Calculations on LaTh2PS4 (space group Pmc2_1, orthorhombic) with DFT-r2SCAN yield a net magnetization of 0.0 Bohr magnetons per atom.